Simulation summary

formula; space group; system; theory; calculated band gap [eV]
C12H28NiP2Se4; P21/c; at 1.5 GPa; DD-RSH-CAM; 5.49